Calculated properties

1. tetragonal AgI (space group P4/nmm), interstitial H: r2SCAN+rVV10, against HSE06's band edges interstitial hydrogen acceptor energy E_A − E_V 1.38 eV
2. Ca4Bi2Se (space group Cc), interstitial H (H(i)): a hydrogen-like model (on r2SCAN+rVV10's band mass) interstitial hydrogen acceptor energy E_A − E_V 0.01 eV, ionization energy of the deepest defect level, measured from the nearer band edge 0.01 eV